Calculated properties

Al4PAs3 (Pm, #6)
functional: TPSS
heat of formation: -0.52 eV/atom

Hg2STe (P4/mmm, #123)
functional: MACE-MPA-0 (machine-learned potential)
heat of formation: 0.04 eV/atom

FeNi3B3 (Cc), +1.6% biaxial strain in the (001) plane
functional: SevenNet-l3i5 (machine-learned potential)
volume per atom: 8.7 Å³/atom

C15 LaAl2
functional: PBEsol
remark: doubtful
density of states N(E) averaged over approximately E_F ± 0.2 eV: 0.641 states/eV per atom